Simulation summary

We ran r2SCAN+D3(BJ)-ATM on the OsBaF6(11-20) surface in R-3 (film thickness 11.2 Å) and found that its EA is 5.2 eV.